{"formula": "Cu2Ti3", "sg": "I4/mmm", "case": "at p = 8 GPa", "xc": "hybrid DFT (HSE06)", "calculated band gap [eV]": 0.0}